DFT results

* In-Ga-Zn oxide (amorphous, 2:1:1 metal atomic ratio), Zn atom (bonded to 4 O; to 5 O without the defect; 1.96 Å from the defect) at an O vacancy holding one H (charge +1; as H on metal; the missing O was bonded to 1 In, 1 Ga and 2 Zn; nearest metals In at 1.9 Å, Zn at 2.0 Å, Zn at 2.1 Å, Ga at 2.2 Å and Ga at 3.6 Å): r2SCAN (remark: such values missed their lab check; a learned potential made the glass) quadrupole coupling C_Q of ⁶⁷Zn 27.4 MHz, field-gradient asymmetry η 0.66
* CH₃C adsorbate layer on the mixed Mo–Si termination of tetragonal MoSi₂(110), 1.25 nm² of surface per periodic cell: r²SCAN+rVV10//rev-vdW-DF2 (remark: not checked against measurements; the surface itself rearranges; at best metastable in rev-vdW-DF2; a forced packing, past saturation) mean formation energy per adsorbate (11.2 per nm², against CH4(g) and H2(g)) 2.94 eV
* low-density amorphous InGaZnO₄ (5.53 g/cm³), In atom (neighbours O at 2.08, 2.09, 2.17, 2.18 and 2.23 Å; nearest metal Ga at 2.96 Å; 4.73 Å from the defect) at an O vacancy holding one H (charge 0; as H on metal; the missing O was bonded to 3 In and 1 Ga; nearest metals In at 1.9 Å, Zn at 2.1 Å, In at 2.3 Å, Ga at 3.0 Å and Ga at 3.5 Å): r2SCAN (remark: a learned potential made the glass; this form is never the stable one in HSE06) net s spin on the atom (in its PAW sphere) 0.004 electrons, net p spin on the atom (in its PAW sphere) 0.001 electrons, net d spin on the atom (in its PAW sphere) 0.001 electrons
* clean Rh(111), Mg atom (in C5H5Mg; bonded to 5 C, and to 3 Rh of the surface) of reacted MgCp2 (split into C5H5Mg (on Rh) and C5H5 (on Rh)), adsorbed at an areal density of 1.01/nm²: r²SCAN+rVV10 (remark: other products may be lower) shortest bond length Mg-C 2.33 Å, longest bond length Mg-C 2.34 Å, shortest bond length Mg-Rh (to the surface) 2.67 Å, longest bond length Mg-Rh (to the surface) 2.83 Å, height above the adsorbate-free surface's top heavy atom 2.2 Å
* free-standing rutile (P42/mnm) TiO₂(101) slab with 10 cation layers, clean slab: r²SCAN on r²SCAN+rVV10 geometries (remark: not checked against measurements) surface energy (mean of both faces) 1.25 J/m2, magnitude of the difference between its faces' vacuum levels 0.00 eV
* c-[C(CH(CH₂)(CH₃))CHCHC(CH₃)CHCH]* → c-[C(C(CH₂)(CH₃))CHCHC(CH₃)CHCH]* + H* on Ru(101̄5): rev-vdW-DF2 (remark: this method missed its lab check) activation barrier from the adsorbed reactant 0.33 eV
* a-InZnO (In:Zn = 2:1), In atom (bonded to 6 O; to 5 O without the defect; 3.90 Å from the defect) at an O vacancy (charge +2; the missing O was bonded to 4 In; nearest metals In at 2.0 Å, In at 2.1 Å, In at 2.3 Å, In at 2.6 Å and In at 3.4 Å): r2SCAN (remark: such values missed their lab check, which had only other elements; a learned potential made the glass) quadrupole coupling C_Q of ¹¹⁵In 336 MHz, field-gradient asymmetry η 0.46
* cassiterite (O₂Sn), Ti_Sn center, charge +1, spin 1/2, about C2v symmetry, nucleus: Sn with 6 O at 2.05 to 2.09 Å, 4.83 Å from the atom with the most spin, mean of 4 alike: r²SCAN on HSE06 geometries (remark: the isotropic part lacks core polarization) isotropic ¹¹⁹Sn hyperfine coupling a 22.7 MHz, axial ¹¹⁹Sn hyperfine coupling b (A∥ = a + 2b) -0.43 MHz